| crystal | symmetry | case | theory | remark | result |
|---|---|---|---|---|---|
| MgCd3Zn2Te6 | P3m1 | Bi substituting for Te (site 6 of 6), 1 in 18 | DFT-LDA | doubtful: the moment doesn't fit the electron count, so bands are partly filled on this k-mesh | total magnetization of the cell 0.555 Bohr magnetons; maximum atom-resolved spin moment 0.254 Bohr magnetons |
| NbMnB2 | Amm2 | (010) surface, 9.6 Å film | DFT (PBE) | - | N(E) within ~0.2 eV of E$_F$ 0.697 states/eV per atom; spin polarization near E$_F$ 10.02 %; maximum atom-resolved spin moment 2.957 Bohr magnetons |
| ordered Hf$_{0.5}$Zr$_{0.5}$SiO$_4$ | I$\bar{4}$m2, #119 | neutral Si vacancy (site 2 of 2), 36 atoms/cell | DFT (PBEsol) | - | total magnetization of the cell 4 Bohr magnetons; maximum atom-resolved spin moment 0.697 Bohr magnetons |
| Pt1 S1 | - | (101) slab, thickness ≈ 9 Å, Te substituted for the outermost S | DFT (PBEsol) | - | mean nearest-neighbour distance 2.322 Å; thickness excluding van der Waals radii 8.560 Å; nearest-neighbour separation between a substitutional atom and the host film 2.532 Å |